Relaxed structures from a DFT study of NbSi2 (P6222); C40 structure, in shear on (11-20) along [0001]

They can include metastable forms, forms that only their symmetry keeps from distorting, and reference structures, such as a clean host or a free molecule. Many lattices were held, and may come from another functional.

The crystal (NbSi2), relaxed in r2SCAN with its shear strain held at 1.4% and its other strains free:
{"group": "C2", "cell": {"a": 4.796, "b": 8.306, "c": 6.579, "beta": 90.8}, "sites": [["Nb", "2a", 0, 0.4993, 0], ["Nb", "4c", 0.2488, 0.7504, 0.6667], ["Si", "2a", 0, 0.1575, 0], ["Si", "2a", 0, 0.8408, 0], ["Si", "4c", 0.2363, 0.0796, 0.6664], ["Si", "4c", 0.2388, 0.9212, 0.3331]]}

The crystal (NbSi2), relaxed in r2SCAN with its shear strain held at 3.5% and its other strains free:
{"group": "C2", "cell": {"a": 4.801, "b": 8.304, "c": 6.581, "beta": 92.0}, "sites": [["Nb", "2a", 0, 0.4983, 0], ["Nb", "4c", 0.2472, 0.7511, 0.6668], ["Si", "2a", 0, 0.1561, 0], ["Si", "2a", 0, 0.8393, 0], ["Si", "4c", 0.2343, 0.0802, 0.666], ["Si", "4c", 0.2409, 0.9218, 0.3328]]}

The crystal (NbSi2), relaxed in r2SCAN with its shear strain held at 7% and its other strains free:
{"group": "C2", "cell": {"a": 4.816, "b": 8.298, "c": 6.584, "beta": 94.0}, "sites": [["Nb", "2a", 0, 0.4966, 0], ["Nb", "4c", 0.2445, 0.7522, 0.6671], ["Si", "2a", 0, 0.1537, 0], ["Si", "2a", 0, 0.8369, 0], ["Si", "4c", 0.2312, 0.0816, 0.6652], ["Si", "4c", 0.2445, 0.9226, 0.3325]]}

The crystal (NbSi2), relaxed in r2SCAN with its shear strain held at 10.5% and its other strains free:
{"group": "C2", "cell": {"a": 4.84, "b": 8.29, "c": 6.591, "beta": 95.97}, "sites": [["Nb", "2a", 0, 0.4947, 0], ["Nb", "4c", 0.2417, 0.7534, 0.6677], ["Si", "2a", 0, 0.1512, 0], ["Si", "2a", 0, 0.8345, 0], ["Si", "4c", 0.2287, 0.0832, 0.6643], ["Si", "4c", 0.2479, 0.9232, 0.3322]]}

The crystal (NbSi2), relaxed in r2SCAN with its shear strain held at 14% and its other strains free:
{"group": "C2", "cell": {"a": 4.878, "b": 8.282, "c": 6.597, "beta": 97.91}, "sites": [["Nb", "2a", 0, 0.4924, 0], ["Nb", "4c", 0.2393, 0.7547, 0.6687], ["Si", "2a", 0, 0.148, 0], ["Si", "2a", 0, 0.8318, 0], ["Si", "4c", 0.2271, 0.0853, 0.6632], ["Si", "4c", 0.2486, 0.4239, 0.6678]]}

The crystal (NbSi2), relaxed in r2SCAN with its shear strain held at 17.5% and its other strains free:
{"group": "C2", "cell": {"a": 4.926, "b": 8.269, "c": 6.606, "beta": 99.81}, "sites": [["Nb", "2a", 0, 0.4897, 0], ["Nb", "4c", 0.2373, 0.7563, 0.6702], ["Si", "2a", 0, 0.144, 0], ["Si", "2a", 0, 0.8288, 0], ["Si", "4c", 0.2262, 0.088, 0.6619], ["Si", "4c", 0.2449, 0.4244, 0.6677]]}

The crystal (NbSi2), relaxed in r2SCAN with its shear strain held at 24.5% and its other strains free:
{"group": "C2", "cell": {"a": 4.918, "b": 8.278, "c": 6.777, "beta": 103.82}, "sites": [["Nb", "2a", 0, 0.4922, 0], ["Nb", "4c", 0.1821, 0.7514, 0.6837], ["Si", "2a", 0, 0.1429, 0], ["Si", "2a", 0, 0.8326, 0], ["Si", "4c", 0.1729, 0.1022, 0.6643], ["Si", "4c", 0.1752, 0.4125, 0.6617]]}

The crystal (NbSi2), relaxed in r2SCAN with its shear strain held at 22.75% and its other strains free:
{"group": "C2", "cell": {"a": 4.928, "b": 8.271, "c": 6.716, "beta": 102.79}, "sites": [["Nb", "2a", 0, 0.4927, 0], ["Nb", "4c", 0.1909, 0.7532, 0.6828], ["Si", "2a", 0, 0.144, 0], ["Si", "2a", 0, 0.8332, 0], ["Si", "4c", 0.186, 0.4131, 0.6614], ["Si", "4c", 0.186, 0.0988, 0.6602]]}

The crystal (NbSi2), relaxed in r2SCAN with its shear strain held at 21.88% and its other strains free:
{"group": "C2", "cell": {"a": 4.986, "b": 8.263, "c": 6.623, "beta": 102.15}, "sites": [["Nb", "2a", 0, 0.4871, 0], ["Nb", "4c", 0.2298, 0.7581, 0.6741], ["Si", "2a", 0, 0.1395, 0], ["Si", "2a", 0, 0.8275, 0], ["Si", "4c", 0.224, 0.0913, 0.6586], ["Si", "4c", 0.2333, 0.4235, 0.6665]]}

The crystal (NbSi2), relaxed in r2SCAN with its shear strain held at 21% and its other strains free:
{"group": "C2", "cell": {"a": 4.975, "b": 8.263, "c": 6.618, "beta": 101.68}, "sites": [["Nb", "2a", 0, 0.4873, 0], ["Nb", "4c", 0.2327, 0.7579, 0.6728], ["Si", "2a", 0, 0.1403, 0], ["Si", "2a", 0, 0.8273, 0], ["Si", "4c", 0.225, 0.0906, 0.6595], ["Si", "4c", 0.2372, 0.424, 0.6669]]}

The crystal (NbSi2), relaxed in PBEsol with its shear strain held at 1.4% and its other strains free:
{"group": "C2", "cell": {"a": 4.771, "b": 8.262, "c": 6.576, "beta": 90.8}, "sites": [["Nb", "2a", 0, 0.4993, 0], ["Nb", "4c", 0.2488, 0.7505, 0.6667], ["Si", "2a", 0, 0.1586, 0], ["Si", "2a", 0, 0.8394, 0], ["Si", "4c", 0.238, 0.0802, 0.6664], ["Si", "4c", 0.2408, 0.9206, 0.3331]]}

The crystal (NbSi2), relaxed in PBEsol with its shear strain held at 3.5% and its other strains free:
{"group": "C2", "cell": {"a": 4.776, "b": 8.26, "c": 6.577, "beta": 92.0}, "sites": [["Nb", "2a", 0, 0.4982, 0], ["Nb", "4c", 0.247, 0.7512, 0.6668], ["Si", "2a", 0, 0.1571, 0], ["Si", "2a", 0, 0.8379, 0], ["Si", "4c", 0.2359, 0.081, 0.6661], ["Si", "4c", 0.243, 0.9213, 0.3328]]}

The crystal (NbSi2), relaxed in PBEsol with its shear strain held at 7% and its other strains free:
{"group": "C2", "cell": {"a": 4.79, "b": 8.255, "c": 6.58, "beta": 94.0}, "sites": [["Nb", "2a", 0, 0.4963, 0], ["Nb", "4c", 0.2441, 0.7523, 0.6671], ["Si", "2a", 0, 0.1546, 0], ["Si", "2a", 0, 0.8353, 0], ["Si", "4c", 0.2327, 0.0824, 0.6654], ["Si", "4c", 0.2468, 0.9222, 0.3325]]}

The crystal (NbSi2), relaxed in PBEsol with its shear strain held at 10.5% and its other strains free:
{"group": "C2", "cell": {"a": 4.815, "b": 8.246, "c": 6.585, "beta": 95.97}, "sites": [["Nb", "2a", 0, 0.4943, 0], ["Nb", "4c", 0.2413, 0.7535, 0.6676], ["Si", "2a", 0, 0.1518, 0], ["Si", "2a", 0, 0.8327, 0], ["Si", "4c", 0.23, 0.0842, 0.6646], ["Si", "4c", 0.2494, 0.4229, 0.6677]]}

The crystal (NbSi2), relaxed in PBEsol with its shear strain held at 14% and its other strains free:
{"group": "C2", "cell": {"a": 4.851, "b": 8.239, "c": 6.592, "beta": 97.91}, "sites": [["Nb", "2a", 0, 0.492, 0], ["Nb", "4c", 0.2384, 0.7548, 0.6686], ["Si", "2a", 0, 0.1486, 0], ["Si", "2a", 0, 0.8298, 0], ["Si", "4c", 0.2277, 0.0863, 0.6636], ["Si", "4c", 0.2454, 0.4237, 0.6677]]}

The crystal (NbSi2), relaxed in PBEsol with its shear strain held at 17.5% and its other strains free:
{"group": "C2", "cell": {"a": 4.897, "b": 8.228, "c": 6.599, "beta": 99.81}, "sites": [["Nb", "2a", 0, 0.4891, 0], ["Nb", "4c", 0.2359, 0.7564, 0.6701], ["Si", "2a", 0, 0.1445, 0], ["Si", "2a", 0, 0.8268, 0], ["Si", "4c", 0.2263, 0.0891, 0.6625], ["Si", "4c", 0.2409, 0.4243, 0.6674]]}

The crystal (NbSi2), relaxed in PBEsol with its shear strain held at 24.5% and its other strains free:
{"group": "C2", "cell": {"a": 4.911, "b": 8.215, "c": 6.749, "beta": 103.77}, "sites": [["Nb", "2a", 0, 0.4914, 0], ["Nb", "4c", 0.1838, 0.7519, 0.6826], ["Si", "2a", 0, 0.1437, 0], ["Si", "2a", 0, 0.8299, 0], ["Si", "4c", 0.1771, 0.1011, 0.6638], ["Si", "4c", 0.1791, 0.4145, 0.6619]]}

The crystal (NbSi2), relaxed in PBEsol with its shear strain held at 22.75% and its other strains free:
{"group": "C2", "cell": {"a": 4.922, "b": 8.212, "c": 6.686, "beta": 102.74}, "sites": [["Nb", "2a", 0, 0.4916, 0], ["Nb", "4c", 0.194, 0.7537, 0.6816], ["Si", "2a", 0, 0.144, 0], ["Si", "2a", 0, 0.83, 0], ["Si", "4c", 0.1916, 0.098, 0.6602], ["Si", "4c", 0.1919, 0.4155, 0.6618]]}

The crystal (NbSi2), relaxed in PBEsol with its shear strain held at 21.88% and its other strains free:
{"group": "C2", "cell": {"a": 4.957, "b": 8.211, "c": 6.621, "beta": 102.16}, "sites": [["Nb", "2a", 0, 0.4877, 0], ["Nb", "4c", 0.2221, 0.7576, 0.6755], ["Si", "2a", 0, 0.1407, 0], ["Si", "2a", 0, 0.8258, 0], ["Si", "4c", 0.2193, 0.0925, 0.6593], ["Si", "4c", 0.226, 0.4229, 0.6655]]}

The crystal (NbSi2), relaxed in PBEsol with its shear strain held at 19.91% and its other strains free:
{"group": "C2", "cell": {"a": 4.93, "b": 8.221, "c": 6.609, "beta": 101.11}, "sites": [["Nb", "2a", 0, 0.4877, 0], ["Nb", "4c", 0.2311, 0.7573, 0.6721], ["Si", "2a", 0, 0.1421, 0], ["Si", "2a", 0, 0.8257, 0], ["Si", "4c", 0.2241, 0.0909, 0.661], ["Si", "4c", 0.2349, 0.4241, 0.6668]]}

The crystal (NbSi2), relaxed in PBEsol with its shear strain held at 21% and its other strains free:
{"group": "C2", "cell": {"a": 4.946, "b": 8.216, "c": 6.613, "beta": 101.69}, "sites": [["Nb", "2a", 0, 0.4871, 0], ["Nb", "4c", 0.2281, 0.7576, 0.6734], ["Si", "2a", 0, 0.1409, 0], ["Si", "2a", 0, 0.8252, 0], ["Si", "4c", 0.2227, 0.0919, 0.6604], ["Si", "4c", 0.2318, 0.4238, 0.6664]]}

The crystal (NbSi2), relaxed in RPBE with its shear strain held at 1.4% and its other strains free:
{"group": "C2", "cell": {"a": 4.833, "b": 8.369, "c": 6.639, "beta": 90.8}, "sites": [["Nb", "2a", 0, 0.4993, 0], ["Nb", "4c", 0.2489, 0.7504, 0.6667], ["Si", "2a", 0, 0.1581, 0], ["Si", "2a", 0, 0.8401, 0], ["Si", "4c", 0.2372, 0.0799, 0.6664], ["Si", "4c", 0.2399, 0.9209, 0.3331]]}

The crystal (NbSi2), relaxed in RPBE with its shear strain held at 3.5% and its other strains free:
{"group": "C2", "cell": {"a": 4.837, "b": 8.367, "c": 6.64, "beta": 92.0}, "sites": [["Nb", "2a", 0, 0.4983, 0], ["Nb", "4c", 0.2472, 0.7511, 0.6668], ["Si", "2a", 0, 0.1567, 0], ["Si", "2a", 0, 0.8386, 0], ["Si", "4c", 0.2352, 0.0806, 0.666], ["Si", "4c", 0.2419, 0.9215, 0.3328]]}

The crystal (NbSi2), relaxed in RPBE with its shear strain held at 7% and its other strains free:
{"group": "C2", "cell": {"a": 4.853, "b": 8.362, "c": 6.644, "beta": 94.0}, "sites": [["Nb", "2a", 0, 0.4964, 0], ["Nb", "4c", 0.2443, 0.7522, 0.6671], ["Si", "2a", 0, 0.1544, 0], ["Si", "2a", 0, 0.8362, 0], ["Si", "4c", 0.2322, 0.082, 0.6653], ["Si", "4c", 0.2455, 0.9223, 0.3325]]}

The crystal (NbSi2), relaxed in RPBE with its shear strain held at 10.5% and its other strains free:
{"group": "C2", "cell": {"a": 4.879, "b": 8.354, "c": 6.65, "beta": 95.97}, "sites": [["Nb", "2a", 0, 0.4946, 0], ["Nb", "4c", 0.2415, 0.7533, 0.6677], ["Si", "2a", 0, 0.1519, 0], ["Si", "2a", 0, 0.8337, 0], ["Si", "4c", 0.2296, 0.0836, 0.6645], ["Si", "4c", 0.2492, 0.923, 0.3323]]}

The crystal (NbSi2), relaxed in RPBE with its shear strain held at 14% and its other strains free:
{"group": "C2", "cell": {"a": 4.918, "b": 8.344, "c": 6.657, "beta": 97.91}, "sites": [["Nb", "2a", 0, 0.4924, 0], ["Nb", "4c", 0.2389, 0.7546, 0.6686], ["Si", "2a", 0, 0.1489, 0], ["Si", "2a", 0, 0.8309, 0], ["Si", "4c", 0.2277, 0.0857, 0.6636], ["Si", "4c", 0.2471, 0.4236, 0.6677]]}

The crystal (NbSi2), relaxed in RPBE with its shear strain held at 17.5% and its other strains free:
{"group": "C2", "cell": {"a": 4.967, "b": 8.333, "c": 6.666, "beta": 99.8}, "sites": [["Nb", "2a", 0, 0.4896, 0], ["Nb", "4c", 0.2366, 0.7561, 0.67], ["Si", "2a", 0, 0.1451, 0], ["Si", "2a", 0, 0.8279, 0], ["Si", "4c", 0.2266, 0.0884, 0.6624], ["Si", "4c", 0.2431, 0.4242, 0.6675]]}

The crystal (NbSi2), relaxed in RPBE with its shear strain held at 24.5% and its other strains free:
{"group": "C2", "cell": {"a": 4.967, "b": 8.334, "c": 6.83, "beta": 103.79}, "sites": [["Nb", "2a", 0, 0.4919, 0], ["Nb", "4c", 0.1827, 0.7515, 0.6839], ["Si", "2a", 0, 0.1432, 0], ["Si", "2a", 0, 0.8317, 0], ["Si", "4c", 0.1746, 0.1019, 0.6641], ["Si", "4c", 0.1768, 0.4132, 0.6616]]}

The crystal (NbSi2), relaxed in RPBE with its shear strain held at 22.75% and its other strains free:
{"group": "C2", "cell": {"a": 4.979, "b": 8.328, "c": 6.769, "beta": 102.76}, "sites": [["Nb", "2a", 0, 0.4922, 0], ["Nb", "4c", 0.1923, 0.7532, 0.6827], ["Si", "2a", 0, 0.1438, 0], ["Si", "2a", 0, 0.8321, 0], ["Si", "4c", 0.1883, 0.0987, 0.6604], ["Si", "4c", 0.1886, 0.414, 0.6614]]}

The crystal (NbSi2), relaxed in RPBE with its shear strain held at 21.88% and its other strains free:
{"group": "C2", "cell": {"a": 5.028, "b": 8.32, "c": 6.691, "beta": 102.14}, "sites": [["Nb", "2a", 0, 0.4884, 0], ["Nb", "4c", 0.2224, 0.7574, 0.676], ["Si", "2a", 0, 0.1409, 0], ["Si", "2a", 0, 0.8278, 0], ["Si", "4c", 0.2205, 0.0918, 0.6585], ["Si", "4c", 0.227, 0.4223, 0.6654]]}

The crystal (NbSi2), relaxed in RPBE with its shear strain held at 21% and its other strains free:
{"group": "C2", "cell": {"a": 5.018, "b": 8.324, "c": 6.682, "beta": 101.67}, "sites": [["Nb", "2a", 0, 0.4877, 0], ["Nb", "4c", 0.2299, 0.7575, 0.6732], ["Si", "2a", 0, 0.1412, 0], ["Si", "2a", 0, 0.8269, 0], ["Si", "4c", 0.2242, 0.0911, 0.6599], ["Si", "4c", 0.234, 0.4236, 0.6664]]}

The crystal (NbSi2), relaxed in RPBE with its shear strain held at 21.44% and its other strains free:
{"group": "C2", "cell": {"a": 5.024, "b": 8.323, "c": 6.685, "beta": 101.9}, "sites": [["Nb", "2a", 0, 0.4877, 0], ["Nb", "4c", 0.2276, 0.7576, 0.6741], ["Si", "2a", 0, 0.1408, 0], ["Si", "2a", 0, 0.8268, 0], ["Si", "4c", 0.223, 0.0915, 0.6595], ["Si", "4c", 0.232, 0.4233, 0.6661]]}

The crystal (NbSi2), relaxed in RPBE with its shear strain held at 20.3% and its other strains free:
{"group": "C2", "cell": {"a": 5.008, "b": 8.327, "c": 6.677, "beta": 101.3}, "sites": [["Nb", "2a", 0, 0.4877, 0], ["Nb", "4c", 0.2327, 0.7573, 0.6721], ["Si", "2a", 0, 0.1417, 0], ["Si", "2a", 0, 0.8267, 0], ["Si", "4c", 0.2255, 0.0906, 0.6606], ["Si", "4c", 0.2369, 0.424, 0.6668]]}
